A C–Zn defect pair (C_O–Zn_Al) in α-Al2O3 (R-3c) (charge -1, spin 1, about C1 symmetry, nucleus: Al with 5 O at 1.87 to 2.01 Å and 1 C at 1.91 Å, 1.91 Å from the atom with the most spin) was studied in r2SCAN on HSE06 geometries (remark: the isotropic part lacks core polarization), where its isotropic hyperfine parameter a for ²⁷Al equals -29.6 MHz and its axial part b of the aluminum-27 hyperfine interaction (A∥ = A_iso + 2b) equals 1.05 MHz.
Na on Al's site in wurtzite AlN (P63mc) (charge -1, spin 1/2, about Cs symmetry, nucleus: Al with 4 N at 1.87 to 1.91 Å, 1.91 Å from the atom with the most spin) was studied in PBEsol on HSE06 geometries (remark: the isotropic part lacks core polarization), where its isotropic hyperfine parameter a for ²⁷Al equals -16.7 MHz and its axial part b of the aluminum-27 hyperfine interaction (A∥ = A_iso + 2b) equals 0.72 MHz.